DFT results

Calculations on Ba₂RhPtIn₆ [Immm] with DFT-r2SCAN yield a colour CIELAB (L*) of 81, a colour CIELAB (a*) of -2, a colour CIELAB (b*) of 2 and a colour CIELAB (C*) of 3.